Computed values

We ran optB88-vdW on TiCoCu [Imma] and found that its density of states within about 0.2 eV of the Fermi level is 1.109 states/eV per atom.
We ran GGA-PBEsol on SrPbSnTiO6 [I-4] and found that its hole mass (harmonic mean over directions) is 1.299 m_e.
We ran GGA-PBEsol on tetragonal TiCrCN [#123] and found that its lowest optical phonon at the zone centre (negative if imaginary) is 226.8 cm⁻¹.
When rhombohedral ZrNaS2 [#160] is calculated with PET-OMat-S (machine-learned potential), the bulk modulus is 58 GPa.
We ran PET-OMat-S (machine-learned potential) on orthorhombic NbTa2CN2 [#44] and found that its bulk modulus is 284 GPa.
We ran SCAN on monoclinic AlSc3YN5 [#8] (under biaxial strain of +0.5% in the (010) plane) and found that its energy relative to the unstrained cell is 0.622 meV/atom and its mean in-plane stress, positive in tension is 1.750 GPa.
When NaCl is calculated with GLLB-SC, the hole mass (harmonic mean over directions) is 1.578 m_e.
We ran r2SCAN meta-GGA on Hg2STe [P3m1] and found that its shear modulus (Hill average) is 12.99 GPa, its Young's modulus (Hill average) is 35.56 GPa, its elastic constant C11 is 62.28 GPa, its elastic constant C12 is 37.68 GPa, its elastic constant C13 is 32.71 GPa and its elastic constant C33 is 76.76 GPa.
We ran GGA-PBE on trigonal ordered Cs0.5Li0.5I [#164] and found that its mean electron mass is 0.36 electron masses.
When trigonal Zn2HgSeTe2 [#156] (pressure: 6 GPa) is calculated with GGA-PBEsol, the computed band gap is 0.00 eV.
When hexagonal NbNaS2 [#194] (under biaxial strain of -3.6% in the (10-10) plane) is calculated with GGA-PBE (remark: without LO-TO splitting), the top optical phonon is 423 cm⁻¹.
We ran GGA-PBEsol on cubic TiBiO3 [#221] and found that its density of states within about 0.2 eV of the Fermi level is 0.451 states/eV per atom.
When trigonal Al2Ta3Ti3C4 [#164] (under biaxial strain of +1.6% in the (11-20) plane) is calculated with GGA-PBE, the density of states within about 0.4 eV of the Fermi level is 0.301 states/eV per atom, the energy relative to the unstrained cell is 7.674 meV/atom and the mean in-plane stress, positive in tension is 6.192 GPa.
When TiSiO4 [Cmmm] (on the lattice of SnSiO4) is calculated with HSE06 hybrid DFT, the computed smallest direct gap is 2.458 eV.
We ran GGA-PBEsol on hexagonal WTiZrC [#187] and found that its volume is 14.6 Å³ per atom.
We ran r2SCAN meta-GGA on Sr2ZrTiO6 [I4/m] (-0.5% uniaxial strain along [001]) and found that its energy relative to the unstrained cell is 0.291 meV/atom and its uniaxial stress, positive in tension is -1.472 GPa.
When rhombohedral GaAuTe2 [#166] is calculated with PET-OMat-S (machine-learned potential), the energy of formation is -0.13 eV per atom.
When orthorhombic ordered W0.5Mo0.5 [#65] is calculated with GGA-PBE, the density of states within about 0.2 eV of the Fermi level is 0.534 states/eV per atom, the mean Fermi velocity is 7.728 10⁵ m/s and the energy relative to the Ama2 structure is -89.43 meV/atom.
We ran GGA-PBEsol on hexagonal AlGaSc2O6 [#187] (uniaxial [0001] strain of +0.8%) and found that its computed band gap is 3.15 eV.
When trigonal Sn3S5Se [#156] (pressure: 1 GPa) is calculated with PBE+D3(BJ), the change in volume is -3.072 %.
When InAl3P4 [Pm] is calculated with GGA-PBEsol, the mean electron mass is 0.32 electron masses.
When PdAu2Ag2Sb [P-4m2] is calculated with DFT-LDA, the energy of formation is 0.17 eV per atom.
When tetragonal ZnRhY2 [#123] (under biaxial strain of +3% in the (001) plane) is calculated with GGA-PBE (remark: doubtful), the longest distance from Y to its first shell of neighbours is 3.611 Å.
When HfTa2Mn2Ga6 [Pmmn] is calculated with GGA-PBE, the volume is 15.7 Å³ per atom.